Calculated properties

With PET-MAD-S 1.6 (machine-learned potential), we obtain for La$_{2}$SSe$_{2}$ [P$\bar{6}$m2, No. 187] (remark: without LO-TO splitting) a highest-frequency Γ mode without LO–TO splitting of 305 cm⁻¹.

Calculations on PtNiGeSi [P4mm] with PET-OMat-S (machine-learned potential) (remark: without LO-TO splitting) yield a highest-frequency Γ mode without LO–TO splitting of 373 cm⁻¹.

Calculations on ZnSiN2 [R3m] with MACE-MPA-0 (machine-learned potential) (remark: without LO-TO splitting) yield a highest-frequency Γ mode without LO–TO splitting of 967 cm⁻¹.

Calculations on ordered W$_{0.5}$Mo$_{0.5}$Si$_{2}$ [Cmmm, No. 65] with PET-OMAD-S (machine-learned potential) (remark: without LO-TO splitting) yield a highest-frequency Γ mode without LO–TO splitting of 420 cm⁻¹.

With PET-OMat-S (machine-learned potential), we obtain for Na$_{3}$Ag$_{2}$Cl$_{5}$ [Immm, No. 71] (remark: without LO-TO splitting) a highest-frequency Γ mode without LO–TO splitting of 203 cm⁻¹.

Calculations on MgSn$_{5}$O$_{6}$ [Pmm2, No. 25] with SevenNet-l3i5+D3(BJ) (machine-learned potential) (remark: without LO-TO splitting) yield a highest-frequency Γ mode without LO–TO splitting of 556 cm⁻¹.

With PET-MAD-S 1.6 (machine-learned potential), we obtain for Ta$_{2}$NbGe$_{6}$ [C222, No. 21] (remark: without LO-TO splitting) a highest-frequency Γ mode without LO–TO splitting of 252 cm⁻¹.

Calculations on Co$_{2}$NiCu$_{2}$ [Immm, No. 71] with MACE-MPA-0 (machine-learned potential) (remark: without LO-TO splitting) yield a highest-frequency Γ mode without LO–TO splitting of 235 cm⁻¹.

Calculations on VW$_{2}$Si$_{6}$ [C2/m, No. 12] with GGA-PBEsol (remark: without LO-TO splitting) yield a highest-frequency Γ mode without LO–TO splitting of 434 cm⁻¹.

With GGA-PBE, we obtain for Co3ZnSi5 [P3m1] (remark: without LO-TO splitting) a highest-frequency Γ mode without LO–TO splitting of 352 cm⁻¹.

With SevenNet-l3i5 (machine-learned potential), we obtain for ordered Sn$_{0.5}$Si$_{0.5}$O$_{2}$ [C222$_{1}$, No. 20] (remark: without LO-TO splitting) a highest-frequency Γ mode without LO–TO splitting of 997 cm⁻¹.

Calculations on ZrMoIr2Si2 [Pmc21] with GGA-PBEsol (remark: without LO-TO splitting) yield a highest-frequency Γ mode without LO–TO splitting of 453 cm⁻¹.

With PET-OMat-S (machine-learned potential), we obtain for IrRhNiAl$_{3}$ [P4mm, No. 99] (remark: without LO-TO splitting) a highest-frequency Γ mode without LO–TO splitting of 393 cm⁻¹.

With GGA-PBEsol, we obtain for ordered Sc$_{0.6}$In$_{0.4}$N [I4/mmm, No. 139] (remark: without LO-TO splitting) a highest-frequency Γ mode without LO–TO splitting of 622 cm⁻¹.

With GGA-PBE, we obtain for InAl4 [I4/mmm] (remark: without LO-TO splitting) a highest-frequency Γ mode without LO–TO splitting of 285 cm⁻¹.

With PET-OMat-S (machine-learned potential), we obtain for MnFe6 [C2/m] (remark: without LO-TO splitting) a highest-frequency Γ mode without LO–TO splitting of 305 cm⁻¹.